1. a free-standing (001) film of 6 cation layers cut from polar orthorhombic (Pca21) Hf0.5Zr0.5O2, polar axis c, Hf and Zr in alternate planes, 1×2 cell, with 1 × (O²⁻ added on the positive face and O²⁻ taken off on the negative face) per 53 Å² cell: one-shot HSE06 on r2SCAN+rVV10 orbitals and geometries (remark: not checked against measurements; it may have no barrier to the lower form; rough, as the bare film leaves this phase; only metastable) reaction energy ΔE_r for placing charges on the bare slab's two surfaces (per pair, exothermic if negative) 2.428 eV
2. gaseous GaMePh⁺, singlet, cation of: methyl(phenyl)gallium: ωB97X-D3(BJ) distance from the Ga centre to the nearest ligand C atom 1.884 angstrom, longest Ga(center)–C(ligand) distance 1.907 angstrom, θ_C-Ga-C 180 degrees
3. SiH2I2 adsorbed on 4H-SiC(0001), with one OH on each top Si atom, coverage 1.02 per nm², intact: r2SCAN+rVV10 (remark: not checked against measurements; an idealized termination) adsorption energy (negative if bound) -0.40 eV
4. bare ruthenium(0001), reaction MoO2Cl2 → MoO2Cl2* (between the inhibitors) at a full inhibitor layer of bis(dimethylamino)dimethylsilane (bound by SiMe2(NMe2)2 → SiC6H17N2* + ½ H2; 1.9 per nm²), in-plane cell area 1.57 nm²: r2SCAN+rVV10 (remark: not checked against measurements; the adsorbed precursor is ionized, so this holds only at about one per cell; the inhibitors move aside, over an unknown barrier; the top may be a constrained point on the way into the layer) activation energy from the adsorbed state 0.19 eV
5. aqueous oxidation of the Si-Si bond of Si(OH)-Si under the dimer of a nine-atom cage cut from Si(100) and capped with H (a cluster model of silicon) by peracetic acid, 1 M etchant plus 3 more explicit water molecules, one-step oxidation channel, not the lowest channel identified: r2SCAN-D4/SMD//B3LYP-D4 (remark: this method missed its lab check) maximum Gibbs energy rise from the reactants or any minimum to a later transition state at 25 °C 48.8 kJ mol⁻¹
6. pair of neutral Co and Rb atoms in vacuum, lowest-energy state found, with respect to the isolated atoms: scalar-relativistic PBE0 (remark: not checked against measurements) V(r = 0.6 Å) 904.4 eV, V(r = 0.7 Å) 528.5 eV, V(r = 0.8 Å) 300.1 eV, V(r = 0.9 Å) 174.3 eV, V(r = 1 Å) 105.0 eV, V(r = 1.1 Å) 65.03 eV
7. interstitial Cl in a non-crystalline In-Ga-Zn mixed oxide (In:Ga:Zn = 2:1:1 by moles of metal), averaged over sites, E_F = CBM, ½Cl2 reference: HSE06 (relaxed in HSE06) (remark: a learned potential made the glass; not checked against measurements) formation energy in charge state -1 -0.74 eV
8. single adsorbed Mo atom on Mo(110) surface-alloyed with Si to 25% of the top layer: transition-state theory on PBEsol with r2SCAN+rVV10's prefactor (remark: not checked against measurements; the added element's arrangement is assumed) single-path hopping rate in the most favourable direction at 25 °C 0.0051 s⁻¹, single-path hopping rate in the most favourable direction at 100 °C 5.0 s⁻¹, single-path hopping rate in the most favourable direction at 250 °C 13000 s⁻¹, single-path hopping rate in the most favourable direction at 400 °C 980000 s⁻¹
9. amorphous Al2O3 with 7.2 OH per nm², reaction O-H* + MoCl5 → O-MoCl4* + HCl at a full inhibitor layer of iodoethane (bound by EtI + H* → C2H5* + HI; 4.5 per nm²), 1.11 nm² cell: r2SCAN+rVV10 (remark: not checked against measurements; one patch of a glass that a learned potential made; the slab has a lower form) E(separated products) − E(separated reactants) -0.90 eV
10. amorphous InGaZnO4 (cooled at 270 K/ps), Ga atom (bonded to 5 O; to 4 O without the defect; 3.10 Å from the defect) at interstitial H (charge -1; as a hydroxyl; nearest metals Ga at 2.3 Å, Ga at 2.6 Å, In at 2.9 Å, Ga at 2.9 Å and Zn at 3.0 Å): DFT (r2SCAN) (remark: not checked against measurements; a learned potential made the glass; metals trap two of the electrons, and in HSE06 such forms are almost never as stable as charge +1; includes a lasting rearrangement of the glass; without the cell's charged background, about 0.2 eV higher per unit of positive charge; with the core hole its sign may differ) ΔE_B(Ga 1s, initial state) with respect to the pristine-film Ga average -0.09 eV, Ga 1s BE shift (initial state only, same atom, defective minus pristine) -0.26 eV
11. transfer of one hydrogen atom from adsorbed Mo(NH)(OH) to the Mo/N-terminated β-Mo2N(001) surface to leave adsorbed MoO(NH): r2SCAN+rVV10//rev-vdW-DF2 (remark: the same calculation in rev-vdW-DF2 missed its lab check) activation barrier relative to the adsorbed reactant 0.92 eV
12. aqueous cleavage of the Hf-O bond of Hf(OH)3-OAl(OH)2(H2O) (a cluster model of doped or mixed HfO2) by HCl, pathway with the new ligand coordinating to the metal first, 3 additional explicit waters, preformed etchant complex at 1 mol/L: LC-ωPBE-D3(BJ)/SMD//B3LYP-D4 (remark: this method missed its lab check; includes the metal's uptake of water; the metal may hold too few waters; forms with a further bridge, which can be much lower, were left out) free energy of the pre-reaction complex with respect to the isolated reactants at 25 °C -99.7 kJ mol⁻¹, Gibbs energy of activation Δ‡G for TS1 measured from the isolated reactants (formation of the Hf-Cl bond, 25 °C) -65.6 kJ mol⁻¹, ΔG of the intermediate vs. separated reactants (bond intact, new ligand other than H2O on the metal, 25 °C) -108.0 kJ mol⁻¹, G(TS2) − G(separated reactants) for the Hf–O bond-breaking step at 25 °C -47.3 kJ mol⁻¹, relative free energy of the product complex (PC) at 25 °C, with the sum of the isolated reactants set to zero -97.8 kJ mol⁻¹
13. gas-phase reaction AlH2(SiH3) → AlH2 + SiH3: PBE0-D3(BJ) interatomic distance from aluminum to the silicon atom of the leaving ligand in the reactant 2.456 angstrom, total Mayer-Wiberg bond order to the leaving ligand 0.97, k_rel (relaxed force constant) of the bond undergoing dissociation 131 N/m, Bader fragment charge of the leaving ligand before dissociation -0.65 e, vertical electronic dissociation energy (unrelaxed fragments) 294 kJ mol⁻¹
14. wurtzite AlN in P63mc, vacancy of Al, charge 0, spin 3/2, about C3v symmetry, nucleus: Al with 4 N at 1.87 to 1.89 Å, 1.88 Å from the atom with the most spin, mean of 3 alike: r2SCAN on HSE06 geometries e²qQ/h of ²⁷Al 2.66 MHz, spin-up minus spin-down electron count in the atom's Voronoi cell 0.002 electrons
15. [AuCl4]- (solvent: water), square planar, spin multiplicity 1: ωB97M-V/SMD//B3LYP-D4 with 12 explicit outer waters net intrinsic atomic orbital charge of the outer-sphere water molecules -0.13 e
16. gas-phase reaction Sn(NEt2)2 → Sn(NEt2) + NEt2: ωB97M(2)//PBE0-D3(BJ) (remark: not checked against measurements) ΔH_diss(298 K) of the bond 249.7 kJ mol⁻¹